[r²SCAN+rVV10] bare molybdenum(110), reaction HCOOH → CHO2* + H* (by C-H scission), 1.12 nm² cell: q_Bader of the reacting C atom at the transition state = 0.89 e, q_Bader of the reacting H atom at the transition state = -0.13 e
[r²SCAN+rVV10] bare ruthenium(0001), reaction SiMe3Cl → C3H8ClSi* + H* (by C-H scission; SiMe3Cl = chlorotrimethylsilane), 1.01 nm² cell: q_Bader of the reacting C atom at the transition state = -0.98 e, q_Bader of the reacting H atom at the transition state = -0.02 e
[r²SCAN+rVV10] otherwise H-covered 4H-SiC(000-1) with bilayer steps, reaction SiCl4(g) → SiCl3* + Cl* (dissociative adsorption; SiCl3 goes to the C atom and Cl to the Si atom) at an atom of a step's edge and a top atom bonded to it (bare Si and bare C), 2.62 nm² cell: Bader charge of reacting C (TS) = -2.75 e, Bader charge of reacting Cl (TS) = -0.76 e